1. tetragonal RbKCl4F2 in P4/mmm: PET-MAD-S 1.6+D3(BJ) (machine-learned potential) energy of mixing from RbCl2F and KCl2F in the P4/mmm structure 4.827 meV/atom